1. Al(CH₃)₃Cl* dissociation into Al(CH₃)₃* and Cl* on Al-terminated Al₃Ta(110) with 8.6 preadsorbed C atoms per nm², periodic surface cell of 1.4 square nanometres: rev-vdW-DF2 (remark: the layer has a lower arrangement that the search missed; the surface itself rearranges; counts from the reactant's rearranged layer; may include a further rebuilding of the surface) Al-Cl bond length in the transition state (breaking bond) 3.51 angstrom, rigid-slab imaginary frequency at the first-order saddle point, given as a positive number 42 cm^-1, ΔZPE‡ (forward) -0.05 eV
2. the reaction AlCl3* → AlCl2* + Cl* on Ir(111) precovered with 4.8 AlCl per nm², 1.03 nm² cell: rev-vdW-DF2 Al-Cl bond length in the transition state (breaking bond) 2.97 angstrom, rigid-slab imaginary frequency at the first-order saddle point, given as a positive number 123 cm^-1, net Bader charge of the adsorbate at the transition state 0.12 e, ΔZPE‡ (forward) -0.02 eV